First-principles data

formula	symmetry	method	result
C16H8S3	P2_12_12_1	HSE06+D3(BJ)	calculated min. direct gap 3.685 eV; hole conductivity effective mass (directional harmonic mean) 4.244 m_e
Ti3Si4C7	R3m	WC	calculated min. direct gap 1.166 eV